First-principles data

With AM05, we obtain for ThBiTe (P4/nmm, tetragonal) an enthalpy of formation of -0.92 eV per atom. Experimentally, BiI (C2/m) has a formation enthalpy of -13.33 kcal/mol, or -0.289 eV/atom (298 K). With PBE+D3(BJ), we obtain for BiI (bismuth(I) iodide) (F-43m, cubic) an enthalpy of formation of 0.43 eV per atom. Calculations on Bi2GaInS6 (P-6m2) with PBEsol yield an enthalpy of formation of -0.39 eV per atom. With PBE+D3(BJ), we obtain for Ta2PbS6 (C2/m, monoclinic) an enthalpy of formation of -0.87 eV per atom. Calculations on Au8WSSe6 (P3m1, trigonal) with r2SCAN (remark: doubtful: it includes the strain energy of another functional's geometry) yield an enthalpy of formation of 0.33 eV per atom. Calculations on SnGe7 (P3m1) with rSCAN (remark: doubtful: it includes the strain energy of another functional's geometry) yield an enthalpy of formation of 0.05 eV per atom. Calculations on CuYS2 (I-42d, tetragonal) with PET-MAD-S 1.6 (machine-learned potential) yield an enthalpy of formation of -1.42 eV per atom. With revTPSS, we obtain for AlBNSb (P3m1, trigonal) (remark: doubtful: it includes the strain energy of another functional's geometry) an enthalpy of formation of 0.09 eV per atom. Calculations on AgZn2InSe4 (I-42m, tetragonal) with PBEsol yield an enthalpy of formation of -0.51 eV per atom. With SevenNet-l3i5 (machine-learned potential), we obtain for Ca3ZnF8 (Cmmm, orthorhombic) an enthalpy of formation of -3.53 eV per atom. With PBE+D3(BJ), we obtain for W3ReS8 (P-6m2, hexagonal) an enthalpy of formation of -0.82 eV per atom. Calculations on Ba2ScTaO6 (P4/mmm) (P4/mmm order with 67% unlike pairs) with RPBE (remark: doubtful: it includes the strain energy of another functional's geometry) yield an enthalpy of formation of -2.97 eV per atom. Calculations on NbSTe (P-6m2, hexagonal) with PBE (remark: doubtful: it includes the strain energy of another functional's geometry) yield an enthalpy of formation of -0.69 eV per atom. Calculations on Co2PtSi6 (P-3m1, trigonal) with PBEsol yield an enthalpy of formation of -0.57 eV per atom. With r2SCAN+D4, we obtain for InGaSe2 (P-6m2, hexagonal) (remark: doubtful: it includes the strain energy of another functional's geometry) an enthalpy of formation of -0.65 eV per atom. Calculations on Si6GeSn5 (Cm, monoclinic) with SCAN yield an enthalpy of formation of 0.25 eV per atom.